Calculated properties

Within r2SCAN, an H atom (neighbours Ga at 1.66 Å (which has 2 O), Ga at 1.86 Å (4 O); nearest O at 2.31 and 2.52 Å) at an O vacancy holding one H (charge -1; as H on metal; the missing O was bonded to 4 Ga; nearest metals Ga at 1.9 Å, Ga at 2.1 Å, Ga at 2.2 Å, Ga at 2.3 Å and Ga at 3.2 Å) in a-Ga₂O₃ (remark: such values missed their lab check, which had only other elements; a learned potential made the glass; metals trap two of the electrons, and in HSE06 such forms are almost never as stable as charge +1) is found to have an electric quadrupole coupling constant C_Q of the ²H nucleus of 0.057 MHz and an electric field gradient asymmetry parameter of 0.55. An H atom (neighbours Zn at 1.60 Å (which has 3 O), Zn at 1.92 Å (3 O); nearest O at 2.51 and 2.68 Å) at an O vacancy holding one H (charge -1; as H on metal; the missing O was bonded to 1 Ga and 3 Zn; nearest metals Ga at 1.5 Å, Zn at 1.7 Å, Zn at 1.8 Å, Zn at 2.0 Å and Ga at 3.3 Å) in amorphous gallium zinc oxide with an atomic Ga:Zn ratio of 1:1 was studied in HSE06 on r²SCAN geometries (remark: such values missed their lab check, which had only other elements; a learned potential made the glass; metals trap two of the electrons, and in HSE06 such forms are almost never as stable as charge +1), where its electric quadrupole coupling constant C_Q of the ²H nucleus equals 0.050 MHz and its electric field gradient asymmetry parameter equals 0.53.